DFT results

InPtSr [#189] / r²SCAN / absorption cross section per unit volume of a small sphere in water from 400 to 700 nm 23 μm²/μm³ / absorption cross section per unit volume of a small sphere in water from 700 to 1350 nm 6.7 μm²/μm³
AuZrGe₂ [#139] / r²SCAN / electronic density of states N(E_F) with SO coupling 0.48 per eV per atom
PdCo₃Sb₁₂ [#148] / r²SCAN / cobalt electric field gradient (V_zz) -1.82 ×10²¹ V/m² / (V_xx − V_yy)/V_zz at the Co site 0.62 / magnitude of e²qQ/h at the Co site 18.5 MHz / Co NQR frequency ν_NQR (highest line) 3.80 MHz / palladium electric field gradient (V_zz) -1.98 ×10²¹ V/m² / (V_xx − V_yy)/V_zz at the Pd site 0.00
GaMn₈Ti₃ [#8] / r²SCAN / distance between nearest manganese atoms 2.37 Å / shortest Ti–Mn distance 2.77 Å / shortest Mn–Ga distance 2.80 Å
C16H13ClN2S [P-1] / r²SCAN+rVV10 / average Bader volume of C 9.4 Å^3 / average Bader volume of H 6.6 Å^3 / average Bader volume of N 19.2 Å^3 / average Bader volume of S 25.4 Å^3 / average Bader volume of Cl 30.5 Å^3
CaSeF₆ [#148] / r²SCAN / splitting of the top two valence bands 2.18 eV
Pt2SnS6 [C2/m] / r²SCAN+rVV10 / modulus of elasticity in shear 27.7 GPa / modulus of elasticity 69.1 GPa / ν 0.25 / ρ_calc 6.27 g/cm^3 / inverse volume compressibility 31.8 GPa / universal anisotropy 5.4
V₆Cu₇O₁₉ [#2] / r²SCAN+U / atomic volume 10.5 Å³/atom
PdNiCo₂ [#129] / HSE / calculated E_gap 0.00 eV
IrRhZr₂Ge₂ [#26] / r²SCAN / absorption cross section per unit volume of a small sphere in water from 400 to 700 nm 12 μm²/μm³ / absorption cross section per unit volume of a small sphere in water from 700 to 1350 nm 3.7 μm²/μm³
Cs2YGaCl6 [P21/c] / r²SCAN+rVV10 / Cs 5p electron count per atom (filled states) 6.0 / mean energy of the filled cesium 5p states measured from the valence band edge -7.39 eV / Y 4d electron count per atom (filled states) 1.7 / Ga 4s electron count per atom (filled states) 1.9 / mean energy of the filled gallium 4s states measured from the valence band edge -2.46 eV / Ga 4p electron count per atom (filled states) 0.9
Nb₅Te₈ [#12] / r²SCAN+rVV10 / Nb 4d electron count per atom (filled states) 4.3 / barycentre of the filled part of the Nb 4d band referenced to the Fermi energy -2.28 eV / Te 5s electron count per atom (filled states) 1.7 / barycentre of the filled part of the Te 5s band referenced to the Fermi energy -11.46 eV / Te 5p electron count per atom (filled states) 4.2 / barycentre of the filled part of the Te 5p band referenced to the Fermi energy -3.15 eV